{"compound": "Mg3ZnSe4", "space_group": "Cmmm", "method": "GGA-PBE", "E_form [eV/atom]": -1.02}
{"compound": "In5Bi3", "space_group": "I4/mcm", "system": "pressurized to 2 GPa", "method": "GGA-PBE", "volume per atom [Å³ per atom]": 28.5}